Simulation summary

Co₆HfZr₂Si₆ [C2/m], +1.6% biaxial strain in the (001) plane
functional: GGA-PBEsol
calculated band gap: 0.00 eV

Ba₂LaNbO₆ [C2/m], +1% biaxial strain in the (100) plane
functional: GGA-PBE
remark: doubtful
hole mass (harmonic mean over directions): 2.117 m_e

NaInSe2 [R-3m], +2.4% uniaxial strain along [1-100], other dimensions held
functional: PET-OMat-S+D3(BJ) (machine-learned potential)
energy relative to the unstrained cell: 3.561 meV/atom
uniaxial stress, positive in tension: 1.948 GPa

1T-titanium disulphide [P3̄m1], +2% biaxial strain in the (0001) plane
functional: HSE
calculated smallest direct gap: 1.023 eV

cubic trilithium bismuthide
functional: GGA-PBE
calculated smallest direct gap: 0.964 eV

PdPtSbCd [P3m1]
functional: PET-MAD-S 1.6 (machine-learned potential)
remark: without LO-TO splitting
highest zone-center phonon: 178 cm⁻¹

Fe₂CoNi [P4/mmm]
functional: GGA-PBEsol
magnetic moment: 1.62 μB per atom

NbRuAgAl [F4̄3m]
functional: GGA-PBEsol
density of states within about 0.2 eV of the Fermi level: 1.018 states/eV per atom
mean Fermi velocity: 2.455 10⁵ m/s